DFT results

anti-Ruddlesden-Popper Sr4P2O (I4/mmm), (101) face, terminated by Sr over P, from the bulk band edges by r2SCAN+rVV10 => ionisation energy 2.6 eV
BaTe2 (I4/mcm), Sb on Te's site, in the growth that favours it most by r2SCAN+rVV10 with HSE06 band edges => E_f(q = +1, EF = E_VBM) 1.80 eV, E_f(q = 0, EF = E_VBM) 1.64 eV, E_f(q = -1, EF = E_VBM) 1.85 eV
SrHf0.875Zr0.125O3 (Pnma), random solid solution by hybrid DFT (HSE06) => calculated band gap with SOC 5.82 eV, calculated min. direct gap 5.88 eV, calculated Eg bowing factor 0.36 eV
Y3CuO6 (P-1), interstitial oxygen, in equilibrium with the competing phases the host would decompose into by r2SCAN with HSE06 band edges (remark: further charges may be stable) => E_form (EF at midgap) 0.95 eV
Ag2MnCr2Se6 (C2/m), (13-1) face, terminated by AgSe3 over MnCr2 by DFT (r2SCAN) => WF 5.5 eV
AgHg2AlS4 (I-42m), neodymium dopant on a mercury site by r2SCAN with HSE06 band edges (remark: 4f levels left out) => donor level (+1/0) above Ev 1.56 eV, donor ionization energy (+1/0) 0.01 eV
La2CuAl7 (P4mm), (112) face, terminated by a half-occupied layer of Al over Al and La2Al4 by DFT (r2SCAN) => WF 3.9 eV
Pu2Pt2In (P4/mbm), (201) surface, ending in Pt over Pu by DFT (r2SCAN) => surface relaxation Δz of the outer Pt atoms (relative to the slab center, outward positive) -0.28 Å
LaRh0.25Lu0.75O3 (Pnma), random solid solution by DFT (r2SCAN) => mean Lu–O NN distance 2.20 Å, mean Rh–O NN distance 2.09 Å
BaCaCr2O8 (P-3m1), (10-12) face, terminated by O over CrO3, from the bulk band edges by DFT (r2SCAN) => ionisation energy 7.6 eV
monoclinic ScOF (P21/c), (11-1) surface, ending in F over O, from the bulk band edges by DFT (r2SCAN) => electron affinity χ 2.2 eV
diamond cubic Si, complex of a substitutional antimony impurity and a substitutional antimony impurity by DFT (r2SCAN) => lowest total energy found for defects 3.85 Å apart minus that of the nearest pair in the +2 charge state -0.20 eV, lowest total energy found for defects 4.52 Å apart minus that of the nearest pair in the +2 charge state -0.28 eV, lowest total energy found for defects 5.45 Å apart minus that of the nearest pair in the +2 charge state -0.30 eV
orthorhombic ZnSb, zinc vacancy, in the growth environment that most promotes this defect by r2SCAN with HSE06 band edges (remark: further charges may be stable) => E_f(q = 0, EF = E_VBM) 0.89 eV, E_f(q = -1, EF = E_VBM) 0.90 eV, E_f(q = -2, EF = E_VBM) 0.91 eV
Ag2GaAlS4 (I-4), silicon dopant on a gallium site, in the growth environment that most promotes this defect by r2SCAN with HSE06 band edges (remark: further charges may be stable) => E_f(q = +1, EF = E_VBM) -0.86 eV, E_f(q = -1, EF = E_VBM) 4.38 eV
Be2Ge2AsP3 (C2), arsenic vacancy by r2SCAN with HSE06 band edges => unpaired-spin count for q = +1 0.00, unpaired-spin count for q = 0 1, unpaired-spin count for q = -1 0.00
C (Fd-3m), complex of a substitutional aluminum impurity and a substitutional tin impurity by hybrid DFT (HSE06) => net spin magnetic moment ms at defect charge +1 0 Bohr magnetons, net spin magnetic moment ms at defect charge 0 1 Bohr magnetons, net spin magnetic moment ms at defect charge -1 0 Bohr magnetons
B11 TiAu, (101) face, terminated by Ti over Au by DFT (r2SCAN) => WF 3.6 eV
beta-TeO3, (0001) face, terminated by a half-occupied layer of O over Te, from the bulk band edges by hybrid DFT (HSE06) => electron affinity χ 7.1 eV
cubic ZrOS, hydrogen in an interstitial position, in the growth environment that most promotes this defect by r2SCAN with HSE06 band edges => E_f(q = +1, EF = E_VBM) -0.37 eV, E_f(q = -1, EF = E_VBM) 5.15 eV
GaAl7O12 (R-3), (01-12) face, terminated by a half-occupied layer of O over 4 O and GaAl3, from the bulk band edges by DFT (r2SCAN) => electron affinity χ 2.6 eV
GaTeF (Pm), oxygen dopant on a fluorine site, 1a (0.7, 0, 0.79) by hybrid DFT (HSE06) => transition level (+1/-1) above Ev 1.83 eV, transition level (+1/-1) below Ec 1.05 eV
C19H20O (Cmc21), oxygen vacancy by r2SCAN+rVV10 with HSE06 band edges => unpaired-spin count for q = +1 1, unpaired-spin count for q = 0 0.00, unpaired-spin count for q = -1 1
Mg4ZrN4 (P-1), lithium dopant on a magnesium site, most favourable growth environment for this defect, position 2i, (x, y, z) = (0.24, 1.0, 0.08) by r2SCAN with HSE06 band edges (remark: further charges may be stable) => E_f(q = +1, EF = E_VBM) 2.47 eV, E_f(q = 0, EF = E_VBM) 1.56 eV, E_f(q = -1, EF = E_VBM) 2.26 eV
LaNiSi2 (Cmcm), Ni–Si antisite pair, charge: 0 by DFT (r2SCAN) => site-exchange energy for two neighboring atoms 0.71 eV
Ca2Mg2GeSi (P4mm), small hole polaron by DFT (r2SCAN) (remark: no self-trapped carrier was found) => polaron binding energy 0.00 eV
monoclinic Ga2O3, complex of a magnesium dopant on a gallium site and hydrogen in an interstitial position by hybrid DFT (HSE06) (remark: shallow levels aren't counted) => highest stable charge state 1 e, minimum stable charge 0 e
double perovskite La2ZnPtO6, small hole polaron by DFT (r2SCAN) => polaron binding energy 0.25 eV, Et − Ev 0.82 eV, strain energy of the distorted lattice 0.57 eV
Si2Te2I (P-1) by r2SCAN+rVV10 => formation energy per atom -0.1 eV per atom
Sr3Mg2Cu2As4 (P-3m1), carbon dopant on an arsenic site, defect at 2d (1/3, 2/3, 0.61), optimal synthesis conditions for its formation by r2SCAN with HSE06 band edges => E_form (EF at midgap) 2.17 eV
TiWCu (P4/nmm), (100) face, terminated by TiWCu over TiWCu by DFT (r2SCAN) => WF 3.9 eV
zinc-blende GaAs (F-43m), O on As's site next to a vacancy of As by hybrid DFT (HSE06) (remark: O_As–v_As(-2) can rearrange into a lower defect; the host may rearrange around O_As–v_As(-2); O_As–v_As can rearrange into a lower defect; shallow levels aren't counted) => minimum stable charge -2 e
alpha-Ge, substitutional lithium impurity by r2SCAN with HSE06 band edges (remark: further charges may be stable) => unpaired-spin count for q = -1 0.00, unpaired-spin count for q = -2 1, unpaired-spin count for q = -3 0.00